| compound | space group | case | functional | remark | electron effective mass [m_e] |
|---|---|---|---|---|---|
| orthorhombic Al7BSb8 | Imm2 | - | GGA-PBEsol | doubtful: the gap is so narrow that the bands may be inverted | 0.21 |
| rhombohedral ZrS2 | R-3m | 2D sheet, 2L | rVV10 | - | 0.50 |
| monoclinic Hf2ZrS4Se2 | C2 | 2D sheet, 2L | HSE06+D3 | doubtful | 0.43 |
| Sn3PtS8 | P2/m | - | r2SCAN+D3(BJ) | - | 1.90 |
| orthorhombic Mg3ZnS3Te | Pmm2 | - | r²SCAN | - | 0.26 |
| monoclinic Pb2CdO2I2 | C2/m | - | r²SCAN | doubtful | 0.45 |
| BaMgBi2O5 | Immm | - | optPBE-vdW | - | 0.34 |
| Be4Si4SbNAs6 | P1 | - | MS-PBEl | doubtful: the gap is so narrow that the bands may be inverted | 0.27 |